DFT results

Q: What does r²SCAN give for tetragonal PbHgZnTe3 (No. 107) (at 3 GPa)?
A: The volume change is -5.547 %.

Task: estimate the M06-SX result for orthorhombic CH4N2Te (No. 18) (at 0.5 GPa).
Answer: calculated band gap 3.06 eV